Calculated properties

Q: What does r²SCAN give for AlSb (-3% strain applied along the [111] axis)?
A: The strain energy is 8.357 meV atom⁻¹ and the σ_uniaxial (tensile > 0) is -3.006 GPa.

Task: estimate the r²SCAN result for orthorhombic AlBNP (Pmc21) ((001) in-plane biaxial strain of +2%).
Answer: strain energy 9.511 meV atom⁻¹ and average in-plane stress (σxx + σyy)/2 (tensile > 0) 6.408 GPa

Task: estimate the GGA-PBEsol result for CaMg2Sb2 (P-3m1) (+1.5% uniaxial strain along [11-20], other dimensions held).
Answer: strain energy 1.543 meV atom⁻¹ and σ_uniaxial (tensile > 0) 1.198 GPa

Task: estimate the r²SCAN+SOC result for orthorhombic Ta4Nb4MnFe (Cmmm) (+2.4% strain applied along the [010] axis) (remark: doubtful).
Answer: strain energy 6.979 meV atom⁻¹

Task: estimate the Stillinger-Weber (force field) result for rhombohedral CdHg4SeTe4 (R3m) (+4.5% biaxial (11-20) strain at constant perpendicular cell length).
Answer: strain energy 38.34 meV atom⁻¹ and average in-plane stress (σxx + σyy)/2 (tensile > 0) 3.876 GPa

Task: estimate the GGA-PBEsol result for orthorhombic GaBNP (Pmc21) (-1.2% strain applied along the [100] axis).
Answer: strain energy 1.634 meV atom⁻¹ and σ_uniaxial (tensile > 0) -3.472 GPa

Task: estimate the PET-MAD-S 1.6 (machine-learned potential) result for orthorhombic BaYCuSe3 (Cmcm) ((001) in-plane biaxial strain of -2%).
Answer: strain energy 7.235 meV atom⁻¹ and average in-plane stress (σxx + σyy)/2 (tensile > 0) -2.312 GPa

Q: What does LDA give for KNaTl2I4 (P2/m) (+3% uniaxial strain along [100])?
A: The strain energy is 1.362 meV atom⁻¹ and the σ_uniaxial (tensile > 0) is 0.403 GPa.

Q: What does MACE-MPA-0 (machine-learned potential) give for trigonal Pd2In3 (P-3m1) (+1.2% strain applied along the [0001] axis)?
A: The strain energy is 1.127 meV atom⁻¹ and the σ_uniaxial (tensile > 0) is 1.417 GPa.

Task: estimate the GFN1-xTB (tight binding) result for zinc-blende BAs (-1.5% strain applied along the [001] axis).
Answer: strain energy 2.261 meV atom⁻¹ and σ_uniaxial (tensile > 0) -3.668 GPa

Task: estimate the rSCAN result for tetragonal GaAl2P2Sb (I-4m2) (-2.4% strain applied along the [001] axis).
Answer: strain energy 3.416 meV atom⁻¹ and σ_uniaxial (tensile > 0) -1.910 GPa

Task: estimate the r²SCAN result for monoclinic RbK2NaBr4 (P2/m) ((001) in-plane biaxial strain of -1.5%).
Answer: strain energy 1.162 meV atom⁻¹ and average in-plane stress (σxx + σyy)/2 (tensile > 0) -0.358 GPa

Task: estimate the PET-OMat-S (machine-learned potential) result for chalcopyrite BeSiN2 ((100) in-plane biaxial strain of -0.75%).
Answer: strain energy 1.279 meV atom⁻¹ and average in-plane stress (σxx + σyy)/2 (tensile > 0) -3.227 GPa

Q: What does PET-OMat-S (machine-learned potential) give for rhombohedral In3GaAlN5 (R3m) ((10-10) in-plane biaxial strain of -3%)?
A: The strain energy is 22.44 meV atom⁻¹ and the average in-plane stress (σxx + σyy)/2 (tensile > 0) is -8.599 GPa.

Q: What does r²SCAN give for GaAl5P5As (Cm) (-2% biaxial strain in the (001) plane)?
A: The strain energy is 9.996 meV atom⁻¹ and the average in-plane stress (σxx + σyy)/2 (tensile > 0) is -3.896 GPa.

Task: estimate the PET-OMAD-S (machine-learned potential) result for rhombohedral Cs3K2AgSb2 (R-3m) ((0001) in-plane biaxial strain of -1.5%).
Answer: strain energy 2.138 meV atom⁻¹ and average in-plane stress (σxx + σyy)/2 (tensile > 0) -0.591 GPa

Q: What does LDA give for tetragonal ZnAl2Se4 (P-42m) (-0.75% strain applied along the [110] axis)?
A: The strain energy is 0.378 meV atom⁻¹ and the σ_uniaxial (tensile > 0) is -0.712 GPa.

Task: estimate the PET-OMat-S (machine-learned potential) result for cubic ScN (+3% biaxial (110) strain at constant perpendicular cell length).
Answer: strain energy 29.84 meV atom⁻¹ and average in-plane stress (σxx + σyy)/2 (tensile > 0) 13.04 GPa

Q: What does r²SCAN+D3(BJ) give for monoclinic Cu2GeS3 (+1.6% axial strain along [001] at fixed cross-section)?
A: The strain energy is 1.947 meV atom⁻¹ and the σ_uniaxial (tensile > 0) is 2.143 GPa.

Task: estimate the HSE result for Hg4SSeTe2 (I-42m) (+2.4% uniaxial strain along [110]).
Answer: strain energy 1.847 meV atom⁻¹ and σ_uniaxial (tensile > 0) 1.076 GPa

Task: estimate the r²SCAN result for Zr8AgAuIn2 (C2/m) (+3% biaxial strain in the (001) plane) (remark: doubtful).
Answer: strain energy 9.145 meV atom⁻¹

Task: estimate the CHGNet 0.3.0 (machine-learned potential) result for KNO3 (R3m) (+1% biaxial strain in the (10-10) plane, other dimensions held).
Answer: strain energy 0.358 meV atom⁻¹ and average in-plane stress (σxx + σyy)/2 (tensile > 0) 0.312 GPa

Q: What does LDA give for InAsS (P21/m) (+1.6% uniaxial strain along [100])?
A: The strain energy is 1.076 meV atom⁻¹ and the σ_uniaxial (tensile > 0) is 1.091 GPa.

Q: What does BLYP give for CdCN2 (R-3m) (-0.75% uniaxial strain along [11-20])?
A: The strain energy is 0.174 meV atom⁻¹ and the σ_uniaxial (tensile > 0) is -0.546 GPa.

Task: estimate the GGA-PBEsol result for hexagonal AgCuAl2O4 (P-6m2) ((0001) in-plane biaxial strain of -3.6%).
Answer: strain energy 34.48 meV atom⁻¹ and average in-plane stress (σxx + σyy)/2 (tensile > 0) -15.47 GPa

Task: estimate the rVV10 result for monoclinic WMo2STe3Se2 (Cm) ((001) in-plane biaxial strain of +1.5%).
Answer: strain energy 5.259 meV atom⁻¹ and average in-plane stress (σxx + σyy)/2 (tensile > 0) 2.306 GPa

Task: estimate the r²SCAN result for MgAl2O4 (Cmcm) (+1% uniaxial strain along [001]).
Answer: strain energy 0.973 meV atom⁻¹ and σ_uniaxial (tensile > 0) 3.628 GPa

Task: estimate the LAK result for hexagonal AgF (P63/mmc) ((0001) in-plane biaxial strain of +2.4%).
Answer: strain energy 1.856 meV atom⁻¹ and average in-plane stress (σxx + σyy)/2 (tensile > 0) 1.078 GPa

Task: estimate the GFN1-xTB (tight binding) result for diamond cubic Sn ((001) in-plane biaxial strain of +1.5%).
Answer: strain energy 2.846 meV atom⁻¹ and average in-plane stress (σxx + σyy)/2 (tensile > 0) 0.856 GPa

Task: estimate the GGA-PBEsol result for monoclinic MgV2S6 (C2/m) ((001) in-plane biaxial strain of -1.5%).
Answer: strain energy 2.011 meV atom⁻¹ and average in-plane stress (σxx + σyy)/2 (tensile > 0) -0.964 GPa

Task: estimate the Stillinger-Weber (force field) result for rhombohedral Cd5SSeTe3 (R3m) (+1.6% strain applied along the [0001] axis).
Answer: strain energy 1.744 meV atom⁻¹ and σ_uniaxial (tensile > 0) 1.145 GPa

Q: What does GGA-PBEsol give for tetragonal MgSnN2 (I-42d) (+2% axial strain along [100] at fixed cross-section)?
A: The strain energy is 2.611 meV atom⁻¹ and the σ_uniaxial (tensile > 0) is 3.290 GPa.